Computed values

Calculations on an O atom (bonded to 2 In and 2 Zn; 3.98 Å from the defect) at interstitial H (charge -1; as a hydroxyl; nearest metals Zn at 2.6 Å, Zn at 2.6 Å, In at 2.6 Å, In at 2.6 Å and Ga at 2.7 Å) in amorphous oxide with a metal composition of In:Ga:Zn = 5:1:3 with DFT-r2SCAN (remark: not checked against measurements; a learned potential made the glass; metals trap two of the electrons, and in HSE06 such forms are almost never as stable as charge +1; includes a lasting rearrangement of the glass; without the cell's charged background, about 0.2 eV higher per unit of positive charge; with the core hole its sign may differ) yield an initial-state O 1s core-level shift (CLS) from the mean O binding energy in the defect-free film of -0.06 eV and an initial-state O 1s core-level shift (CLS) from the same atom's binding energy in the pristine structure of 0.01 eV.

Calculations on an O atom (bonded to 4 Zn; 2.66 Å from the defect) at interstitial H (charge -1; as H on metal; nearest metals Zn at 1.6 Å, Zn at 1.7 Å, Zn at 2.3 Å, Zn at 2.5 Å and Ga at 2.9 Å) in a-GaZnO (Ga:Zn = 1:2) with DFT-r2SCAN (remark: not checked against measurements; a learned potential made the glass; usually not the lowest form at this charge; without the cell's charged background, about 0.2 eV higher per unit of positive charge; with the core hole its sign may differ) yield an initial-state O 1s core-level shift (CLS) from the mean O binding energy in the defect-free film of -0.31 eV and an initial-state O 1s core-level shift (CLS) from the same atom's binding energy in the pristine structure of -0.20 eV.

With DFT-r2SCAN, we obtain for an O atom (bonded to 4 In; 3.85 Å from the defect) at an O vacancy holding one H (charge -1; as H on metal; the missing O was bonded to 4 In; nearest metals In at 1.7 Å, In at 1.9 Å, In at 2.6 Å, In at 2.6 Å and In at 4.0 Å) in amorphous oxide with a metal composition of In:Ga:Zn = 10:1:1 (remark: not checked against measurements; a learned potential made the glass; it may ionize in a larger cell; metals trap two of the electrons, and in HSE06 such forms are almost never as stable as charge +1; without the cell's charged background, about 0.2 eV higher per unit of positive charge; with the core hole its sign may differ) an initial-state O 1s core-level shift (CLS) from the mean O binding energy in the defect-free film of 0.30 eV and an initial-state O 1s core-level shift (CLS) from the same atom's binding energy in the pristine structure of -0.18 eV.

Calculations on an O atom (bonded to 3 In and 1 Zn; 2.74 Å from the defect) at an O vacancy (charge +2; the missing O was bonded to 1 In and 3 Zn; nearest metals Zn at 2.3 Å, In at 2.3 Å, Zn at 2.6 Å, Zn at 2.7 Å and Zn at 2.7 Å) in a-InZnO (In:Zn = 1:3) with DFT-r2SCAN (remark: not checked against measurements; a learned potential made the glass; without the cell's charged background, about 0.2 eV higher per unit of positive charge; with the core hole its sign may differ) yield an initial-state O 1s core-level shift (CLS) from the mean O binding energy in the defect-free film of 0.09 eV and an initial-state O 1s core-level shift (CLS) from the same atom's binding energy in the pristine structure of 0.40 eV.

With DFT-r2SCAN, we obtain for an O atom (of a hydroxyl; neighbours Zn at 1.96 Å (which has 4 O), Zn at 2.00 Å (4 O), Zn at 2.21 Å (4 O); H at 0.979 Å; 0.98 Å from the defect) at interstitial H (charge +1; as a hydroxyl; nearest metals Zn at 2.4 Å, Zn at 2.4 Å, Zn at 2.6 Å, Ga at 2.8 Å and Zn at 2.8 Å) in amorphous In-Ga-Zn oxide (In:Ga:Zn = 1:3:6) (remark: not checked against measurements; a learned potential made the glass; includes a lasting rearrangement of the glass; without the cell's charged background, about 0.2 eV higher per unit of positive charge; with the core hole its sign may differ) an initial-state O 1s core-level shift (CLS) from the mean O binding energy in the defect-free film of 1.17 eV and an initial-state O 1s core-level shift (CLS) from the same atom's binding energy in the pristine structure of 1.82 eV.

With DFT-r2SCAN, we obtain for an O atom (bonded to 3 In and 1 Zn; 3.27 Å from the defect) at interstitial H (charge +1; as a hydroxyl; nearest metals In at 2.6 Å, Ga at 2.6 Å, In at 2.7 Å, In at 3.1 Å and In at 3.2 Å) in amorphous oxide with a metal composition of In:Ga:Zn = 2:1:3 (remark: not checked against measurements; a learned potential made the glass; includes a lasting rearrangement of the glass; without the cell's charged background, about 0.2 eV higher per unit of positive charge; with the core hole its sign may differ) an initial-state O 1s core-level shift (CLS) from the mean O binding energy in the defect-free film of -0.09 eV and an initial-state O 1s core-level shift (CLS) from the same atom's binding energy in the pristine structure of 0.23 eV.

Calculations on an O atom (of a hydroxyl; neighbours Zn at 2.02 Å (which has 4 O), Zn at 2.06 Å (4 O), Zn at 2.07 Å (2 O); H at 1.017 Å; 1.02 Å from the defect) at interstitial H (charge -1; as a hydroxyl; nearest metals Zn at 2.5 Å, Zn at 2.5 Å, Zn at 2.6 Å, Zn at 2.6 Å and Zn at 2.9 Å) in a-GaZnO (Ga:Zn = 1:5) with DFT-r2SCAN (remark: not checked against measurements; a learned potential made the glass; it may ionize in a larger cell; metals trap two of the electrons, and in HSE06 such forms are almost never as stable as charge +1; includes a lasting rearrangement of the glass; without the cell's charged background, about 0.2 eV higher per unit of positive charge; with the core hole its sign may differ) yield an initial-state O 1s core-level shift (CLS) from the mean O binding energy in the defect-free film of 0.39 eV and an initial-state O 1s core-level shift (CLS) from the same atom's binding energy in the pristine structure of 0.85 eV.

Calculations on an O atom (bonded to 1 In and 2 Ga; 2.96 Å from the defect) at an O vacancy (charge 0; the missing O was bonded to 1 In, 1 Ga and 1 Zn; nearest metals Zn at 1.5 Å, In at 1.6 Å, Ga at 2.6 Å, Ga at 3.3 Å and In at 3.7 Å) in amorphous InGaZnO4 (cooled at 3 K/ps) with DFT-r2SCAN (remark: not checked against measurements; a learned potential made the glass; with the core hole its sign may differ) yield an initial-state O 1s core-level shift (CLS) from the mean O binding energy in the defect-free film of -0.36 eV and an initial-state O 1s core-level shift (CLS) from the same atom's binding energy in the pristine structure of 0.04 eV.

With DFT-r2SCAN, we obtain for an O atom (bonded to 2 In and 1 Ga; 2.70 Å from the defect) at an O vacancy with one H 5.5 Å away (charge +1; as H on metal; the missing O was bonded to 1 In and 2 Ga; the metals nearest to the vacant site are Ga at 1.8 Å, Ga at 2.1 Å, In at 2.3 Å, Ga at 2.8 Å and Ga at 3.3 Å) in amorphous oxide with a metal composition of In:Ga:Zn = 2:3:1 (remark: not checked against measurements; a learned potential made the glass; without the cell's charged background, about 0.2 eV higher per unit of positive charge; with the core hole its sign may differ) an initial-state O 1s core-level shift (CLS) from the mean O binding energy in the defect-free film of 0.09 eV and an initial-state O 1s core-level shift (CLS) from the same atom's binding energy in the pristine structure of 0.00 eV.

Calculations on an O atom (bonded to 3 Ga; 3.32 Å from the defect) at an O vacancy (charge 0; the missing O was bonded to 1 In and 3 Ga; nearest metals Ga at 1.6 Å, Ga at 1.7 Å, Ga at 2.3 Å, In at 2.7 Å and Ga at 3.2 Å) in a-InGaO (In:Ga = 1:2) with DFT-r2SCAN (remark: not checked against measurements; a learned potential made the glass; with the core hole its sign may differ) yield an initial-state O 1s core-level shift (CLS) from the mean O binding energy in the defect-free film of 0.04 eV and an initial-state O 1s core-level shift (CLS) from the same atom's binding energy in the pristine structure of -0.18 eV.

With DFT-r2SCAN, we obtain for an O atom (bonded to 4 Zn; 3.11 Å from the defect) at an O vacancy with one H 2.8 Å away (charge -1; as H on metal; the missing O was bonded to 2 Ga and 1 Zn; the metals nearest to the vacant site are Ga at 1.5 Å, Zn at 1.9 Å, Ga at 2.1 Å, Zn at 3.3 Å and Ga at 3.4 Å) in a-GaZnO (Ga:Zn = 1:1) (remark: not checked against measurements; a learned potential made the glass; metals trap two of the electrons; without the cell's charged background, about 0.2 eV higher per unit of positive charge; with the core hole its sign may differ) an initial-state O 1s core-level shift (CLS) from the mean O binding energy in the defect-free film of -0.08 eV and an initial-state O 1s core-level shift (CLS) from the same atom's binding energy in the pristine structure of -0.21 eV.

Calculations on an O atom (bonded to 1 In and 2 Ga; 2.58 Å from the defect) at an O vacancy (charge 0; the missing O was bonded to 2 In and 2 Ga; nearest metals Ga at 1.0 Å, Ga at 2.2 Å, In at 2.2 Å, In at 2.8 Å and Ga at 3.2 Å) in amorphous In-Ga oxide (In:Ga = 1:5) with DFT-r2SCAN (remark: not checked against measurements; a learned potential made the glass; with the core hole its sign may differ) yield an initial-state O 1s core-level shift (CLS) from the mean O binding energy in the defect-free film of 0.46 eV and an initial-state O 1s core-level shift (CLS) from the same atom's binding energy in the pristine structure of 0.30 eV.